Simulation summary

InAl6P6As [R3m] by DFT-HSE06 → volume 21.5 Å³ per atom